Simulation summary

6L WSe₂ (AbA/BcB/CaC/AbA/BcB/AbA), site letters run upward through the stack, cations lowercase and anions uppercase
functional: HSE06 on r2SCAN+rVV10 geometries
remark: not checked against measurements
average electrostatic potential at the atoms of layer 2 relative to those of layer 1 (layers numbered from the bottom): -37.1 mV
average electrostatic potential at the atoms of layer 3 relative to those of layer 2 (layers numbered from the bottom): -45.9 mV
average electrostatic potential at the atoms of layer 4 relative to those of layer 3 (layers numbered from the bottom): -46.1 mV
average electrostatic potential at the atoms of layer 5 relative to those of layer 4 (layers numbered from the bottom): -45.2 mV
average electrostatic potential at the atoms of layer 6 relative to those of layer 5 (layers numbered from the bottom): 36.0 mV

stack of 6 WS₂ monolayers in AbA BcB AbA CaC AbA BcB order, site letters run upward through the stack, cations lowercase and anions uppercase
functional: rev-vdW-DF2
remark: not checked against measurements
average electrostatic potential at the atoms of layer 2 relative to those of layer 1 (layers numbered from the bottom): -51.4 mV
average electrostatic potential at the atoms of layer 3 relative to those of layer 2 (layers numbered from the bottom): 60.3 mV
average electrostatic potential at the atoms of layer 4 relative to those of layer 3 (layers numbered from the bottom): 60.7 mV
average electrostatic potential at the atoms of layer 5 relative to those of layer 4 (layers numbered from the bottom): -60.8 mV
average electrostatic potential at the atoms of layer 6 relative to those of layer 5 (layers numbered from the bottom): -68.8 mV

4L GaS (AbbA/BccB/CbbC/BaaB), site letters run upward through the stack, cations lowercase and anions uppercase
functional: rev-vdW-DF2
remark: not checked against measurements
average electrostatic potential at the atoms of layer 2 relative to those of layer 1 (layers numbered from the bottom): -7.8 mV
average electrostatic potential at the atoms of layer 3 relative to those of layer 2 (layers numbered from the bottom): 0.2 mV
average electrostatic potential at the atoms of layer 4 relative to those of layer 3 (layers numbered from the bottom): -26.2 mV

4-layer GaSe with AbbA BccB CbbC AccA stacking, site letters run upward through the stack, cations lowercase and anions uppercase
functional: optB86b-vdW
remark: not checked against measurements
average electrostatic potential at the atoms of layer 2 relative to those of layer 1 (layers numbered from the bottom): -13.6 mV
average electrostatic potential at the atoms of layer 3 relative to those of layer 2 (layers numbered from the bottom): 0.0 mV
average electrostatic potential at the atoms of layer 4 relative to those of layer 3 (layers numbered from the bottom): 13.6 mV

6L MoS₂ (AbA/BcB/CaC/AbA/BcB/AbA), site letters run upward through the stack, cations lowercase and anions uppercase
functional: optB86b-vdW
remark: not checked against measurements
average electrostatic potential at the atoms of layer 2 relative to those of layer 1 (layers numbered from the bottom): -50.2 mV
average electrostatic potential at the atoms of layer 3 relative to those of layer 2 (layers numbered from the bottom): -59.3 mV
average electrostatic potential at the atoms of layer 4 relative to those of layer 3 (layers numbered from the bottom): -59.5 mV
average electrostatic potential at the atoms of layer 5 relative to those of layer 4 (layers numbered from the bottom): -57.9 mV
average electrostatic potential at the atoms of layer 6 relative to those of layer 5 (layers numbered from the bottom): 48.5 mV

3-layer stack of α-In2Se3-type Ga2Se3 (fourfold side down) in AbBcA BcCaB CaAbC stacking, site letters run upward through the stack, cations lowercase and anions uppercase
functional: DFT (LDA)
remark: not checked against measurements; rough, as the gap is nearly or fully closed
average electrostatic potential at the atoms of layer 2 relative to those of layer 1 (layers numbered from the bottom): -572.3 mV
average electrostatic potential at the atoms of layer 3 relative to those of layer 2 (layers numbered from the bottom): -498.7 mV

4-layer stack of MoSi2N4 in AbBcBbA CaAbAaC AbBcBbA BcCaCcB stacking, site letters run upward through the stack, cations lowercase and anions uppercase
functional: rev-vdW-DF2
remark: not checked against measurements
average electrostatic potential at the atoms of layer 2 relative to those of layer 1 (layers numbered from the bottom): -129.6 mV
average electrostatic potential at the atoms of layer 3 relative to those of layer 2 (layers numbered from the bottom): 134.0 mV
average electrostatic potential at the atoms of layer 4 relative to those of layer 3 (layers numbered from the bottom): 132.8 mV